Computed values

gas-phase dissociation Hf(MeCp)(NMe2)2 → Hf(NMe2)2 + MeCp
functional: PBE0-D3(BJ)//ωB97X-D3(BJ)
remark: not checked against measurements
bond dissociation energy D_0: 4.18 eV

diamond cubic silicon, Rh interstitial, lowest-energy configuration for each charge state
functional: DFT-r2SCAN
P_min (q = 0), lowest principal value of the elastic dipole tensor Pij (P > 0 for expansion): 0.4 eV
intermediate eigenvalue of the elastic dipole tensor in charge state 0 (positive for lattice expansion): 1.8 eV
largest principal value of the elastic dipole tensor in charge state 0 (positive for lattice expansion): 4.2 eV

In2O3:Ge (Ia-3, [Ge] = 9.5×10²⁰ cm⁻³, 3.12% of In sites), neutral impurity under periodic boundary conditions, site surrounded by 6 O, site-symmetry group -3, cell held at the undoped r2SCAN lattice, without spin-orbit coupling
functional: LAK on r²SCAN geometries
remark: the same calculation in HSE06 missed its lab check; another form is close in energy, and other methods may prefer it
Fermi level position with respect to the valence band edge (EF − Ev): 2.986 eV
blue shift of the absorption edge: 1.085 eV
electron optical effective mass: 0.394 m_e
bare plasma energy: 1.83 eV

CH3CH2CH3* → CH3CHCH3* + H* on the Si-terminated tetragonal WSi2(112) surface
functional: rev-vdW-DF2
remark: this method missed its lab check
activation energy from the adsorbed reactant: 1.35 eV
apparent activation energy relative to the gas-phase reactant: 1.03 eV

the gas-phase dissociative ionization e⁻ + AlMe2(NEtMe) → AlMe(NEtMe) + CH3⁺ + 2 e⁻
functional: r²SCAN-D4//ωB97X-D3(BJ)
remark: not checked against measurements
thermochemical onset at 0 K: 13.43 eV

clean InP(110), reaction Mg (adatom) + In (top layer) → Mg (top layer) + In (adatom) (an adatom's exchange into the top layer), 1.47 nm² cell
functional: RPBE//r²SCAN+rVV10
remark: not checked against measurements
energy of the products relative to the reactants: -0.70 eV

disilicon dinitride oxide [No. 36], defect pair of substitutional C on the N site and substitutional C on the N site, charge +1, spin 1/2, about C1 symmetry, nucleus: Si with 1 O at 1.62 Å, 2 N at 1.71 to 1.72 Å and 1 C at 1.83 Å, 1.83 Å from the atom with the most spin
functional: PBEsol on HSE06 geometries
remark: this charge is never the stable one
spin density integrated over the atom's Voronoi cell: 0.009 electrons

α-quartz SiO2(10-10) with 7.6 vicinal silanols per nm², surface O atom (bonded to Si, and to Si of the adsorbate; accepting an H bond from O; 0.2 Å below the adsorbate-free surface's top heavy atom) beside the adsorbed product of the step O-H* + SiMe3(NMe2) → O-SiMe3* + HNMe2, 0.76 nm⁻² coverage
functional: r²SCAN+rVV10
remark: the product may have lower forms
interatomic distance between bonded O and Si atoms: 1.62 angstrom
O–Si(ads) bond length: 1.70 angstrom
H···acceptor distance of the hydrogen bond accepted from O: 1.75 angstrom

N(CH3)2 on Ni/Si-terminated NiSi(111)
functional: RPBE//rev-vdW-DF2
remark: the same calculation in rev-vdW-DF2 missed its lab check
ΔEf (vs. CH4(g), NH3(g), H2(g)): 1.65 eV

amorphous Si3N4 with 4.3 NH2 and 4.3 NH per nm², reaction PhCOOH → C7H5O2* + H* (PhCOOH = benzoic acid), 1.16 nm² cell
functional: optB88-vdW//r²SCAN+rVV10
remark: not checked against measurements; its edge-sharing tetrahedra may be unusually reactive; one patch of a glass that a learned potential made; the slab has a lower form
energy change of reaction from isolated reactants to adsorbed products: -1.44 eV

clean Si0.5Ge0.5(001)-2×1, band of the Si-H stretch of SiH bonded to Ge and two Si (one mode per cell) at the reacting site after the step AsH3(g) → AsH2* + H* (at the two atoms of one dimer (bare Si and bare Si)), 2.5 nm² supercell
functional: r²SCAN+rVV10
remark: not checked against measurements; this method's intensities are noisy on Si and Ge, and weak ones by twofold or more; the product may have lower forms
IR intensity per cell from the dynamic dipole normal to the surface: 13 km/mol

bare Cu(111), Zn atom (in CH3Zn; bonded to C, and to 3 Cu of the surface) of reacted ZnMe2 (split into CH3Zn (on Cu) and CH3 (on Cu)), coverage 1.14 per nm²
functional: r²SCAN ΔSCF on r²SCAN+rVV10 geometries
remark: its lab check passed, but had no case like this; its calibration, in a metal, may not carry over; other products may be lower
Zn 2p3/2 XPS peak position on a Fermi-referenced binding-energy scale calibrated with one measured line: 1021.25 eV